DFT results

With r2SCAN+D3(BJ)-ATM, we obtain for ordered Cd0.75Hg0.25S0.5Se0.5 [R3m, rhombohedral] (shear strain of +2.25% between the [0001] and [11-20] directions) a calculated band gap of 0.52 eV. Calculations on HfRhBi [F-43m] with HSE06 yield a calculated band gap of 0.76 eV. With MGGAC, we obtain for Ti2HgCl4 [C2/m, monoclinic] (0.5 GPa) a calculated band gap of 0.00 eV. Calculations on Ba2CdAl2O6 [C2/m, monoclinic] with HISS yield a calculated band gap of 4.54 eV.